With r2SCAN+rVV10, we obtain for HfTe6Cl6 [Pbcm] a closest Hf–Cl contact distance of 2.42 Å and a closest Te–Te contact distance of 2.72 Å. Calculations on Au2Ga2LaMg [P-3m1] with r2SCAN yield a closest Au–Ga contact distance of 2.57 Å, a closest Mg–Au contact distance of 2.93 Å and a closest La–Ga contact distance of 3.32 Å. With r2SCAN, we obtain for AlAuLa2 [P21/m] a closest Au–Al contact distance of 2.57 Å, a closest La–Au contact distance of 2.98 Å and a closest La–Al contact distance of 3.16 Å. With r2SCAN+rVV10, we obtain for Ba2CdTe5Th [Cmc21] a closest Cd–Te contact distance of 2.74 Å, a closest Th–Te contact distance of 3.08 Å and a closest Ba–Te contact distance of 3.43 Å. Calculations on Ga8La3Mg3 [Immm] with r2SCAN yield a closest Ga–Ga contact distance of 2.61 Å, a closest Mg–Ga contact distance of 2.73 Å and a closest La–Ga contact distance of 3.18 Å. Calculations on AgHfPt [P4/nmm] with r2SCAN yield a closest Hf–Pt contact distance of 2.74 Å and a closest Ag–Ag contact distance of 2.82 Å. Calculations on B6MgTa2 [P6/mmm] with r2SCAN yield a closest B–B contact distance of 1.76 Å, a closest Mg–B contact distance of 2.43 Å and a closest Ta–B contact distance of 2.44 Å. Calculations on InMg3Rh [Cmcm] with r2SCAN yield a closest Rh–In contact distance of 2.64 Å and a closest Mg–Rh contact distance of 2.70 Å. With r2SCAN, we obtain for FePdPtRh [I-4m2] a closest Fe–Rh contact distance of 2.71 Å and a closest Pd–Pt contact distance of 2.71 Å. Calculations on Heusler MgNi2Sb with r2SCAN yield a closest Mg–Ni contact distance of 2.65 Å and a closest Ni–Sb contact distance of 2.65 Å. With r2SCAN+U+rVV10, we obtain for K3Mn2Br8 [R-3m] a closest Mn–Br contact distance of 2.44 Å and a closest K–Br contact distance of 3.12 Å. With r2SCAN, we obtain for SmTbN2 [R-3m] a closest Tb–N contact distance of 2.48 Å and a closest Sm–N contact distance of 2.51 Å. Calculations on Ca2NiZn [P21/m] with r2SCAN yield a closest Ni–Zn contact distance of 2.40 Å, a closest Ca–Ni contact distance of 2.98 Å and a closest Ca–Zn contact distance of 3.00 Å. Calculations on Sr2PtAg3 [Cm] with r2SCAN yield a closest Pt–Ag contact distance of 2.72 Å, a closest Ag–Ag contact distance of 2.77 Å, a closest Sr–Ag contact distance of 3.22 Å and a closest Sr–Pt contact distance of 3.22 Å. With r2SCAN, we obtain for As2Hg2O7 [P-1] a closest As–O contact distance of 1.65 Å and a closest Hg–O contact distance of 2.14 Å. With r2SCAN, we obtain for CsCl-type AlY a closest Y–Al contact distance of 3.12 Å. With r2SCAN, we obtain for BiNiPt5 [P4/mmm] a closest Ni–Pt contact distance of 2.72 Å, a closest Pt–Pt contact distance of 2.72 Å and a closest Pt–Bi contact distance of 2.86 Å. With r2SCAN, we obtain for Co5Hf6Ni [Immm] a closest Hf–Co contact distance of 2.73 Å and a closest Hf–Ni contact distance of 2.74 Å. Calculations on BrCsF4 [C2/c] with r2SCAN yield a closest Br–F contact distance of 1.91 Å and a closest Cs–F contact distance of 3.10 Å. Calculations on Ge2In3MnSc3 [P-62m] with r2SCAN yield a closest Mn–In contact distance of 2.71 Å, a closest In–Ge contact distance of 2.74 Å and a closest Sc–Mn contact distance of 2.94 Å. Calculations on IInO8Sc2 [Cmmm] with r2SCAN yield a closest I–O contact distance of 1.88 Å, a closest Sc–O contact distance of 2.01 Å and a closest In–O contact distance of 2.05 Å. Calculations on Ti5V7 [P-3m1] with r2SCAN yield a closest V–V contact distance of 2.43 Å, a closest Ti–V contact distance of 2.63 Å and a closest Ti–Ti contact distance of 2.96 Å. With r2SCAN, we obtain for Al5Ti6Zn [Cmmm] a closest Al–Al contact distance of 2.78 Å, a closest Zn–Al contact distance of 2.78 Å and a closest Ti–Ti contact distance of 2.79 Å. With r2SCAN, we obtain for Ba2Ge2Sn [Cmmm] a closest Ge–Ge contact distance of 2.54 Å, a closest Sn–Ge contact distance of 3.08 Å and a closest Ba–Ge contact distance of 3.45 Å.